Simulation summary

Crystal  Space group  System  Functional  Result
Sc4B2SbTe  P-6m2  on the lattice of Sc4C2SbTe  GGA-PBEsol  DOS near EF (about ±0.2 eV) 0.742 states/eV per atom
LiSrZnF6  P312  (0001)-plane biaxial strain: +0.75%  HSE  average volume per atom 13.7 Å³ per atom